- MgY4AuZn2 in R-3m, neutral Y-on-Mg antisite, 32-atom cell: WC density of states within about 0.4 eV of the Fermi energy 0.943 states/eV per atom